First-principles data

Calculations on cubic rocksalt (B1) GaN with 8.33% lutetium substitution on the cation sublattice (stress-free, one quasi-random Ga44Lu4N48 cell) with PBEsol (remark: the same calculation in r2SCAN+rVV10 missed its lab check) yield an energy relative to the wurtzite phase of 714.3 meV per formula unit.